Simulation summary

Formula; Symmetry; Theory; Result
Cs4PoO5; I4, No. 79; r²SCAN; "electron density of states mass 0.87 m_e; effective density of conduction states at 300 K 2e+19 per cm³; distance to the next conduction band 3.18 eV; hole mass 39 m_e; hole density of states mass 23 m_e; effective density of valence states at 300 K 2.8e+21 per cm³"
KMnMo2O8; P-1, No. 2; r2SCAN+U; "electron density of states mass 11 m_e; effective density of conduction states at 300 K 9.5e+20 per cm³; distance to the next conduction band of its spin 1.32 eV; hole mass 5.2 m_e; hole density of states mass 5.7 m_e; effective density of valence states at 300 K 3.4e+20 per cm³"
AgNb2F12; P-1, No. 2; r2SCAN+rVV10; "electron density of states mass 20 m_e; effective density of conduction states at 300 K 2.3e+21 per cm³; distance to the next conduction band of its spin 3.16 eV; distance to the conduction bottom of the other spin 3.17 eV; hole mass 32 m_e; hole mass within layers 22 m_e"
FrSrAsO4; P21/m, No. 11; r²SCAN; "electron density of states mass 0.41 m_e; effective density of conduction states at 300 K 6.6e+18 per cm³; distance to the next conduction band 1.89 eV; hole mass 13 m_e; hole density of states mass 11 m_e; effective density of valence states at 300 K 9.4e+20 per cm³"
C32H28N10O4S2; P-1; r2SCAN+rVV10; "electron density of states mass 2.6 m_e; effective density of conduction states at 300 K 1e+20 per cm³; distance to the next conduction band 0.59 eV; hole density of states mass 20 m_e; effective density of valence states at 300 K 2.2e+21 per cm³; distance to the next valence band 0.00 eV"
Sr10Cu5WMo4O30; C2/m, No. 12; r²SCAN; "electron density of states mass 5.2 m_e; effective density of conduction states at 300 K 3e+20 per cm³; distance to the next conduction band of its spin 0.02 eV; hole mass 1.7 m_e; hole density of states mass 5.7 m_e; effective density of valence states at 300 K 3.4e+20 per cm³"
BaAs2; Pc, No. 7; r2SCAN+rVV10; "electron density of states mass 0.79 m_e; effective density of conduction states at 300 K 1.8e+19 per cm³; distance to the next conduction band 0.37 eV; hole mass 1.6 m_e; hole density of states mass 3.0 m_e; effective density of valence states at 300 K 1.3e+20 per cm³"
Ba2ZnF6; Cmce; r²SCAN; "electron density of states mass 0.62 m_e; effective density of conduction states at 300 K 1.2e+19 per cm³; distance to the next conduction band 1.19 eV; hole mass 5.8 m_e; hole density of states mass 9.4 m_e; effective density of valence states at 300 K 7.2e+20 per cm³"
Bi2AlCrO6; R3, No. 146; r2SCAN+U; "electron density of states mass 1.0 m_e; effective density of conduction states at 300 K 2.5e+19 per cm³; distance to the next conduction band of its spin 0.55 eV; hole mass 3.9 m_e; hole density of states mass 9.7 m_e; effective density of valence states at 300 K 7.6e+20 per cm³"
ZrSn3F10; Cmcm, No. 63; r²SCAN; "electron density of states mass 2.6 m_e; effective density of conduction states at 300 K 1e+20 per cm³; distance to the next conduction band 0.23 eV; hole mass 9.9 m_e; hole density of states mass 10 m_e; effective density of valence states at 300 K 7.9e+20 per cm³"
Li2HgSiTe4; I-42m, No. 121; r2SCAN+rVV10; "electron density of states mass 0.21 m_e; effective density of conduction states at 300 K 2.4e+18 per cm³; distance to the next conduction band 1.08 eV; hole mass 0.90 m_e; hole density of states mass 3.2 m_e; effective density of valence states at 300 K 1.4e+20 per cm³"
quadruple perovskite CCTO; -; r²SCAN; "electron density of states mass 6.9 m_e; effective density of conduction states at 300 K 4.5e+20 per cm³; distance to the next conduction band of its spin 0.03 eV; hole mass 2.8 m_e; hole density of states mass 6.9 m_e; effective density of valence states at 300 K 4.5e+20 per cm³"